Simulation summary

With GGA-PBEsol, we obtain for neutral V<sub>Br</sub> in orthorhombic ordered CsCl<sub>0.6</sub>Br<sub>0.4</sub> (space group No. 65) (30-site supercell) an average outward displacement of the defect's nearest neighbors of -0.010 Å and a maximum host-atom displacement of 0.019 Å.
Calculations on the (001) surface of diamond cubic Si (space group Fd-3m) (15.0 Å film, hydrogen-capped) with LAK yield an ionisation energy of 5.21 eV.
With GGA-PBEsol, we obtain for the rhombohedral Ni<sub>3</sub>S<sub>2</sub>(0001) surface (4.7-Å-thick slab) a γ<sub>surf</sub> of 1.54 J m-2.
With GGA-PBE, we obtain for Pd an a-axis length of 3.942 Å, a D<sub>calc</sub> of 11.54 g/cc, an average distance from each atom to its closest neighbor of 2.787 Å and a minimum interatomic distance of 2.787 Å. As measured, it has a = 3.89 Å (fcc) and a density of 12.01 g/cm³ (fcc).